First-principles data

Compound  Symmetry  Case  Method  Density of states within about 0.4 eV of the Fermi level [states/eV per atom]
NbMo5Pt2  P-4m2  zinc-for-platinum substitution, substituted fraction x = 1/8  r²SCAN  0.946